Simulation summary

Formula; Space group; Case; lab value; Functional; Energy of formation [eV/atom]
kesterite Ag2ZnGeS4; I-4; -; Ag2ZnGeS4 (phase not stated): formation enthalpy -449.2 kJ/mol (298 K); DFT-r2SCAN; -0.49
tungsten phosphide (W2P); P4/nmm; -; -; DFT (LDA); -0.22
gadolinium tin niobium oxide (GdSn22NbO48); Cmm2; -; -; DFT-r2SCAN; -1.98
Na2USiO6; P21/m; -; -; DFT-r2SCAN; -2.85
alumina (Al2O3); R-3; -; Al2O3 (phase not stated): formation enthalpy -1676 kJ/mol (298.15 K); DFT-r2SCAN; -3.22
ScNi2B2C; I4/mmm; -; -; DFT-r2SCAN; -0.54
Sc5ZrN4; F222; -; -; r2SCAN+rVV10; -1.79
lead tin molybdenum oxide (PbSn3Mo4O16); Pm; -; -; DFT-r2SCAN; -1.89
perovskite barium zirconium sulfide; Pnma; -; -; r2SCAN+rVV10; -2.17
Hf-Pd-Pt compound HfPd2Pt6; P63/mcm; -; -; DFT-r2SCAN; -0.51
titanium niobium carbide (Ti3NbC4); Pm-3m; -; -; DFT-r2SCAN; -0.92
erbium cobalt silicide (ErCo3Si2); P63/mmc; -; -; DFT-r2SCAN; -0.62
Re5C2N2; P63mc; non-spin-polarized; -; DFT-r2SCAN; 0.01
La-Mg-Sn compound LaMgSn; Pnma; -; -; DFT-r2SCAN; -0.70
Pb12Ti11RuO35F; Fmm2; -; -; DFT-r2SCAN; -2.44
cesium magnesium cadmium sulfide (Cs2Mg2CdS4); Ibam; -; -; r2SCAN+rVV10; -1.45
potassium lanthanum vanadium oxide (K3La2V3O12); Ia-3d; -; -; DFT-r2SCAN; -2.90
nickel zinc aluminum germanide (Ni4Zn2AlGe); P4/mmm; -; -; DFT-PBEsol; -0.38
La3As2Se; Immm; -; -; DFT-PBEsol; -1.75
AgNb2Se4; Pnnm; -; -; DFT-r2SCAN; -0.83
Ga2GeO5; Pnma; -; -; DFT-HSE06; -1.85
La-Y-Ru-Os compound La3YRu6Os2; R-3m; -; -; DFT-r2SCAN; -0.15
La3Cu4Sn4; Immm; -; -; DFT-r2SCAN; -0.59
ordered CuSe0.5S0.5; I-42d; -; -; DFT-r2SCAN; -0.24
Ga32As8P23N; P-42m; -; -; r2SCANh; -0.51
LaAsN2; P21/c; -; -; DFT-r2SCAN; -0.82
thulium titanium oxide (Tm2TiO5); C2/c; -; -; DFT-HSE06; -3.57
W24N47Cl; P1; -; -; r2SCANh; -0.24
Ba6V12O35(O2); P1; -; -; DFT-r2SCAN; -2.77
Ti2CS2; P-3m1; -; -; DFT-r2SCAN; -1.21
iron gallium antimonide (Fe6GaSb3); P4/mmm; -; -; DFT-r2SCAN; 0.10
MgAl6SiAs8; P-421m; -; -; DFT-r2SCAN; -0.57